* NiPt₂Fe (P4/mmm, #123), Pd(Ni) center, 1 out of 8: DFT-LDA (remark: not the ground state) density of states within about 0.4 eV of the Fermi energy 1.028 states/eV per atom, spin polarization near EF -39.26 %, net spin magnetization integrated over the cell 35.99 μ_B, highest spin magnetic moment among all atomic sites 3.024 μ_B
* W₂TiCN₂ (P-6m2, #187), Bi(W) center, 1 out of 8: DFT (PBEsol) density of states within about 0.4 eV of the Fermi energy 0.336 states/eV per atom